Q: What does GGA-PBEsol give for CaCdSi2N4 in I-4 (constrained to the CaZnSi2N4 lattice) (remark: without LO-TO splitting)?
A: The highest-frequency Γ mode without LO–TO splitting is 965 cm⁻¹.

Q: What does r²SCAN give for Ba3Lu4O9 in R32 (shear strain of +1.8% between the [11-20] and [1-100] directions) (remark: without LO-TO splitting)?
A: The highest-frequency Γ mode without LO–TO splitting is 690 cm⁻¹.